{"formula": "Mn1 O3 Pb2", "sg": "#71", "xc": "r²SCAN", "remark": "not the ground state", "magnetic moment [Bohr magnetons per atom]": 0.6}